crystal & space group & method & remark & result \\
\hline
triclinic IrSi2O6 & P-1, triclinic & r2SCAN+rVV10 & - & V/N 12.4 Å³ per atom \\
tetragonal YScMnNiIr & I4/mmm, tetragonal & DFT (r2SCAN) & - & magnetic moment 0.00 μB/atom \\
monoclinic MgSb5 & C2/m, monoclinic & r2SCAN+rVV10 & - & crystal density 5.99 g/cm³; energy above the convex hull of competing phases 170 meV atom⁻¹; cohesive energy (E_coh) 2.60 eV per atom; density of states at the Fermi energy 0.39 per eV per atom \\
rhombohedral Co7Pd2S8 & R3m, rhombohedral & DFT (r2SCAN) & - & bulk modulus B0 83 GPa \\
orthorhombic BaV2Sb2 & Pmm2, orthorhombic & DFT (r2SCAN) & - & ΔEf -0.59 eV per atom \\
tetragonal AlSnTaO6 & P-421m, tetragonal & r2SCAN+rVV10 & - & calculated Eg^dir 3.23 eV \\
trigonal SrSn2Sb2As4 & P-3m1, trigonal & DFT (PBEsol) & - & ΔEf -0.30 eV per atom \\
tetragonal Co2O(PO4) & P4122, tetragonal & DFT (r2SCAN) & - & modulus of rigidity (G) 76 GPa; elastic modulus (E) 198 GPa \\
tetragonal AlVBO4 & P4122, tetragonal & r2SCAN+U & - & ΔEf -2.58 eV per atom \\
AlZrMoS5 & R3m & DFT (r2SCAN) & the magnetic order is undecided & maximum local moment m_max 0.17 Bohr magnetons; saturation magnetization 0.01 T; abs(P(EF)) 39 %; energy gain of the FM state over the most stable alternative spin configuration 1 meV per magnetic atom \\
orthorhombic Sn2WO7 & Pmma, orthorhombic & r2SCAN+rVV10 & - & calculated Eg 2.73 eV \\
monoclinic Ba3YN3 & P21/c, monoclinic & DFT (r2SCAN) & - & V/N 23.7 Å³ per atom \\
MgHfZn2 & P3 & DFT (r2SCAN) & the magnetic order is undecided & maximum local moment m_max 0.64 Bohr magnetons; saturation magnetization 0.14 T; abs(P(EF)) 2 %; energy gain of the FM state over the most stable alternative spin configuration 0.0 meV per magnetic atom \\
orthorhombic Li2FeN2 & Ibam, orthorhombic & DFT (PBEsol) & - & maximum local moment m_max 1.03 Bohr magnetons; saturation magnetization 0.00 T; abs(P(EF)) 0.00 %; energy gain of the FM state over the most stable alternative spin configuration -36 meV per magnetic atom \\
tetragonal LiBaB8 & P4/nmm, tetragonal & DFT (r2SCAN) & - & ΔEf -0.41 eV per atom \\
monoclinic Ni3CuGe4 & Pm, monoclinic & r2SCAN+rVV10 & - & bulk modulus B0 123 GPa \\